GaAl$_{4}$P$_{4}$As (R3m) | r2SCAN meta-GGA | E$_{form}$ -0.7 eV atom⁻¹
BaLaP$_{2}$O$_{8}$ (P$\bar{3}$m1) | DFT (PBEsol) | mass density 3.819 g/cm³ | mean NN distance 1.720 Å | unit-cell edge length a 5.452 Å | length of lattice vector c 7.875 Å | mean bond length between the La site and its 6 nearest neighbours 2.368 Å
WO3 (P-421m), +1.5% biaxial strain in the (110) plane, other dimensions held | HSE06 hybrid DFT | calculated minimum direct energy gap 2.533 eV | strain energy 6.034 meV atom⁻¹ | mean in-plane stress σ$_{∥}$ (positive = tensile) 4.824 GPa; vs measured: unstrained WO3 (P21/c): smallest direct gap 3.5 eV (direct optical gap, photoelectrochemical)
Pd$_{2}$PtNi$_{3}$ (R$\bar{3}$m), in the Co$_{2}$PtNi$_{3}$ lattice | DFT (PBEsol) | density of states within about 0.4 eV of the Fermi energy 1.460 states/eV per atom | degree of spin polarisation around E$_{F}$ -43.57 % | maximum local spin moment 0.702 μ_B